Within r²SCAN, CuSi2O5 (space group Pnma) (temperature: 300) is found to have a τ_4ph⁻¹/τ_tot⁻¹ for heat-carrying modes (r2SCAN-BTE, T = 300 K) of 20.3 % and a phonon mean free path at which the normalized cumulative κ_L reaches 0.5 (BTE with r2SCAN, T = 300 K) of 11.2 nm.

tetragonal Ca₅Fe₂N₄ (space group #130) (temperature: 300) was studied in r²SCAN, where its τ_4ph⁻¹/τ_tot⁻¹ for heat-carrying modes (r2SCAN-BTE, T = 300 K) equals 7.6 % and its phonon mean free path at which the normalized cumulative κ_L reaches 0.5 (BTE with r2SCAN, T = 300 K) equals 31.7 nm.

Within r²SCAN, orthorhombic GeMnO₄ (space group #65) (temperature: 300, grain: 20) is found to have a τ_4ph⁻¹/τ_tot⁻¹ for heat-carrying modes (r2SCAN-BTE, T = 300 K) of 3.6 % and a phonon mean free path at which the normalized cumulative κ_L reaches 0.5 (BTE with r2SCAN, T = 300 K) of 73.8 nm.

Within r²SCAN, KTP-type AsO₅TiTl (temperature: 300) is found to have a τ_4ph⁻¹/τ_tot⁻¹ for heat-carrying modes (r2SCAN-BTE, T = 300 K) of 12.8 % and a phonon mean free path at which the normalized cumulative κ_L reaches 0.5 (BTE with r2SCAN, T = 300 K) of 1.2 nm.

monoclinic boron monosulfide (space group #12) (temperature: 300) was studied in r2SCAN+rVV10, where its τ_4ph⁻¹/τ_tot⁻¹ for heat-carrying modes (r2SCAN-BTE, T = 300 K) equals 1.8 % and its phonon mean free path at which the normalized cumulative κ_L reaches 0.5 (BTE with r2SCAN, T = 300 K) equals 277.6 nm.

orthorhombic AlBeO₆ScTi (space group #33) (temperature: 300) was studied in r²SCAN, where its τ_4ph⁻¹/τ_tot⁻¹ for heat-carrying modes (r2SCAN-BTE, T = 300 K) equals 2.5 % and its phonon mean free path at which the normalized cumulative κ_L reaches 0.5 (BTE with r2SCAN, T = 300 K) equals 57.4 nm.

Within r²SCAN, monoclinic EuMgO₈Si₂Sr₂ (space group #14) (temperature: 300) is found to have a τ_4ph⁻¹/τ_tot⁻¹ for heat-carrying modes (r2SCAN-BTE, T = 300 K) of 18.1 % and a phonon mean free path at which the normalized cumulative κ_L reaches 0.5 (BTE with r2SCAN, T = 300 K) of 2.9 nm.

trigonal Mg₆NiO₉Zn₂ (space group #164) (temperature: 300, grain: 20) was studied in r²SCAN, where its τ_4ph⁻¹/τ_tot⁻¹ for heat-carrying modes (r2SCAN-BTE, T = 300 K) equals 9.9 % and its phonon mean free path at which the normalized cumulative κ_L reaches 0.5 (BTE with r2SCAN, T = 300 K) equals 11.3 nm.

Within r²SCAN, chalcopyrite cadmium tin diarsenide (temperature: 300) is found to have a τ_4ph⁻¹/τ_tot⁻¹ for heat-carrying modes (r2SCAN-BTE, T = 300 K) of 19.1 %, a phonon mean free path at which the normalized cumulative κ_L reaches 0.5 (BTE with r2SCAN, T = 300 K) of 255.7 nm and a lattice thermal conductivity enhancement on isotopic purification at 300 K (r2SCAN) of 1.2 %.

hexagonal vanadium(II) sulfide (space group #194) (temperature: 300) was studied in r2SCAN+rVV10, where its τ_4ph⁻¹/τ_tot⁻¹ for heat-carrying modes (r2SCAN-BTE, T = 300 K) equals 5.0 % and its phonon mean free path at which the normalized cumulative κ_L reaches 0.5 (BTE with r2SCAN, T = 300 K) equals 67.5 nm.

hexagonal vanadium(II) oxide (space group #194) (temperature: 300, grain: 20) was studied in r²SCAN, where its τ_4ph⁻¹/τ_tot⁻¹ for heat-carrying modes (r2SCAN-BTE, T = 300 K) equals 3.7 % and its phonon mean free path at which the normalized cumulative κ_L reaches 0.5 (BTE with r2SCAN, T = 300 K) equals 115.8 nm.

Within r²SCAN, cubic manganous fluoride (space group #205) (temperature: 300) is found to have a τ_4ph⁻¹/τ_tot⁻¹ for heat-carrying modes (r2SCAN-BTE, T = 300 K) of 11.0 % and a phonon mean free path at which the normalized cumulative κ_L reaches 0.5 (BTE with r2SCAN, T = 300 K) of 4.9 nm.

Within r²SCAN, Be3CoS4 (space group I-42m) (temperature: 300) is found to have a τ_4ph⁻¹/τ_tot⁻¹ for heat-carrying modes (r2SCAN-BTE, T = 300 K) of 4.7 % and a phonon mean free path at which the normalized cumulative κ_L reaches 0.5 (BTE with r2SCAN, T = 300 K) of 207.2 nm.

Within r²SCAN, triclinic Cu₂GeO₃ (space group #2) (temperature: 300) is found to have a τ_4ph⁻¹/τ_tot⁻¹ for heat-carrying modes (r2SCAN-BTE, T = 300 K) of 17.5 % and a phonon mean free path at which the normalized cumulative κ_L reaches 0.5 (BTE with r2SCAN, T = 300 K) of 9.8 nm.

tetragonal zinc germanium diarsenide (space group #115) (temperature: 300) was studied in r²SCAN, where its τ_4ph⁻¹/τ_tot⁻¹ for heat-carrying modes (r2SCAN-BTE, T = 300 K) equals 9.8 % and its phonon mean free path at which the normalized cumulative κ_L reaches 0.5 (BTE with r2SCAN, T = 300 K) equals 194.9 nm.

Within r²SCAN, monoclinic MnO₅Y₂ (space group #12) (temperature: 300) is found to have a τ_4ph⁻¹/τ_tot⁻¹ for heat-carrying modes (r2SCAN-BTE, T = 300 K) of 2.0 % and a phonon mean free path at which the normalized cumulative κ_L reaches 0.5 (BTE with r2SCAN, T = 300 K) of 86.9 nm.